Calculated properties

| Formula | Symmetry | System | Method | Remark | Result |
|---|---|---|---|---|---|
| a free-standing (110) film of 6 cation layers cut from rutile (P42/mnm) TiO2 | - | 2×1 cell, bare, doped with 1 Ca for Ti and 1 O vacancy per 38 Å² cell, dopants in the middle layers | one-shot HSE06 on r2SCAN+rVV10 orbitals and geometries | not checked against measurements; one-shot gaps come out too wide in this compound; the k-mesh can miss a band edge | electron affinity (face with the higher vacuum level) 4.69 eV; electron affinity (face with the lower vacuum level) 4.32 eV; calculated band gap (counting any surface states) 3.77 eV |
| reaction Cu(P(CH3)3)(Cp)* → Cu(Cp)* + P(CH3)3* on Al-terminated θ-CuAl2(001) precovered with 3.3 (Cp) per nm² | - | 1.83 nm² surface supercell | rev-vdW-DF2 | the barrier may be far too high, as the path may not begin at the reactant's lowest pose; the layer rearranges into a higher form than its reference, and a lower one may exist; the search may have missed a lower arrangement of the layer | Cu-P distance in the transition state (breaking bond) 3.66 Å; magnitude of the transition state's imaginary frequency (rigid slab) 34 cm-1; net Bader charge on the adsorbate in the transition state -0.98 e; zero-point correction to the forward barrier -0.01 eV |
| a-InGaO (In:Ga = 1:5) | - | O atom (bonded to 4 Ga; 3.93 Å from the defect) at interstitial H (charge -1; as a hydroxyl; nearest metals Ga at 2.2 Å, Ga at 2.4 Å, In at 2.7 Å, In at 3.0 Å and Ga at 3.2 Å) | HSE06 on r2SCAN geometries | such values missed their lab check; a learned potential made the glass; metals trap two of the electrons, and in HSE06 such forms are almost never as stable as charge +1; includes a lasting rearrangement of the glass | quadrupole coupling C_Q of ¹⁷O 2.77 MHz |
| monoclinic ZrO2 | P21/c | Ge on Zr's site next to interstitial F, charge 0, spin 1/2, about C1 symmetry, nucleus: O with 1 O at 2.07 Å and 3 Zr at 2.21 to 2.25 Å, part of the defect and with the most spin | HSE | a lower, rearranged state exists | net p spin on the atom (in its PAW sphere) 0.524 electrons |
| monoclinic HfO2 | P21/c | C on O's site next to a vacancy of O, on the O site with 4 Hf neighbours at a mean 2.20 Å and the O site with 4 Hf neighbours at a mean 2.20 Å, net spin 1 μB at charge -1 and 0 μB at charge -2, in a metastable form at charge -1 | HSE | - | mass-weighted displacement ΔQ between the charge states (-1/-2) 2.77 amu^½ Å; largest displacement of an atom between the charge states (-1/-2) 0.10 Å |
| gas-phase dissociative ionization e⁻ + Te(NMe2) → Te + NMe2⁺ (rearranged) + 2 e⁻ | - | - | B2GP-PLYP-D3(BJ)//ωB97X-D3(BJ) | not checked against measurements | thermochemical threshold energy at 0 K 7.64 eV |
| MgF<sub>2</sub>(110) slab | - | ligand transfer F* + AlCl3 → Cl* + AlFCl2, which hands Cl to a top Mg atom (originally bonded to 5 F), surface unit cell of 1.58 nm² | rev-vdW-DF2//r2SCAN+rVV10 | not checked against measurements | adsorption energy before reaction (negative if bound) -2.02 eV |
| the reaction 2 Ni(dmap)2(g) + 13 AlH(CH3)2(g) → Ni2Al3(s) + 4 Al(dmap)(CH3)2(g) + 6 Al(CH3)3(g) + 13/2 H2(g) | - | dmap: 1-dimethylamino-2-propoxide | ωB97M-V with measured sublimation enthalpies and rev-vdW-DF2's formation energy of the solid | this method missed its lab check | reaction enthalpy at 298 K -17.43 eV |
| θ-aluminum(III) oxide | - | Va<sub>O</sub>–F<sub>O</sub>, charge 0, spin 1/2, on the O site with 3 Al at a mean 1.83 Å and the O site with 3 Al at a mean 1.79 Å, about C1 symmetry, nucleus: Al with 5 O at 1.88 to 2.04 Å, 2.84 Å from the atom with the most spin | DD-PBE0 on HSE06 geometries | - | quadrupole coupling eQVzz/h of ²⁷Al -5.20 MHz; net spin on the atom (in its Voronoi cell) 0.248 electrons |
| the reaction Cu(hfac)(vtms)* + H* → Cu(vtms)* + Hhfac* on Cu(111) | - | Hhfac: hexafluoroacetylacetone (enol), hfac: hexafluoroacetylacetonate, vtms: vinyltrimethylsilane, SiC5H12 | optB88-vdW//rev-vdW-DF2 | this method puts whole depositions too far uphill | reaction energy (each species adsorbed separately) 0.51 eV |
| decomposition of SiH<sub>3</sub>Cl* into SiH<sub>2</sub>Cl* and H* over Si-terminated C54 TiSi<sub>2</sub>(111) with CH<sub>3</sub>CH(CH<sub>3</sub>)O preadsorbed at 4.4 × 10¹⁴ cm⁻² | - | 1.36 nm² surface supercell | RPBE//rev-vdW-DF2 | the layer has a lower arrangement that the search missed; the surface itself rearranges; counts from the reactant's rearranged layer; the top may be too high, as its layer is in a higher form than the reactant's; the search may have missed a lower arrangement of the layer; any barrier to entering the layer is left out | energy of the transition state relative to the gas-phase reactant 1.63 eV |
| dicobalt hexacarbonyl tert-butylacetylene adsorbed on Si(100)-(2×1), with one F on each dimer atom | - | molecular adsorption, coverage 0.42 nm⁻² | HSE06-D3//r2SCAN+rVV10 | not checked against measurements | adsorption energy (negative if bound) -0.78 eV |
| wurtzite GaN | P63mc | Ca on Ga's site next to F on N's site, charge 0, spin 1/2, about C1 symmetry, nucleus: N with 4 Ga at 1.95 to 1.96 Å, 1.96 Å from the atom with the most spin | DD-PBE0 on HSE06 geometries | this charge is never the stable one | isotropic ¹⁴N hyperfine coupling a 19.1 MHz; axial ¹⁴N hyperfine coupling b (A∥ = a + 2b) 2.21 MHz; quadrupole coupling eQVzz/h of ¹⁴N 0.10 MHz; net spin on the atom (in its Voronoi cell) 0.047 electrons |
| diamond (carbon) | - | Cr<sub>C</sub> defect, 1 × 10²⁰ cm⁻³ defects in the +1 charge state, 1 unpaired electron each, at 300 K in the relaxation time approximation, excluding scattering by free carriers | r2SCAN + T-matrix and Boltzmann transport | this method missed its lab check on dopants that give free carriers; leaves out scattering by the defect's spin or reorientation; rough, as its electronic state depends on the k-points; sensitive to a small gap between the defect's levels | phonon frequency (below which 50% of the heat is carried) 9.2 THz; phonon mean free path (below which 50% of the heat is carried) 170 nm |
| 3C-SiC | F-43m | Cr on C's site, charge +2, 2 unpaired electrons, Cr relaxed off the site, like an interstitial beside a vacancy | r²SCAN | rough, as a distortion around the defect is nearly unstable; the force constants are rough | stretching force constant between Cr and C (the nearest C among the neighbors of Cr and of its starting site) 7.7 eV/Å²; stretching force constant between Cr and C (the 2nd to 3rd nearest C among the neighbors of Cr and of its starting site) 7.4 eV/Å²; stretching force constant between Cr and Si (the 3 nearest Si among the neighbors of Cr and of its starting site) 12.8 eV/Å²; stretching force constant between Cr and Si (the 4th nearest Si among the neighbors of Cr and of its starting site) -1.6 eV/Å² |
| a-InGaO (In:Ga = 1:1) | - | Ga atom (bonded to 5 O; 2.36 Å from the defect) at an O vacancy holding two H (charge +2; as one H on metal and a hydroxyl; the missing O was bonded to 3 Ga; nearest metals Ga at 1.9 Å, Ga at 2.0 Å, Ga at 2.4 Å, In at 3.3 Å and Ga at 3.3 Å) | HSE06 on r2SCAN geometries | such values missed their lab check; a learned potential made the glass | quadrupole coupling C_Q of ⁷¹Ga 19.4 MHz |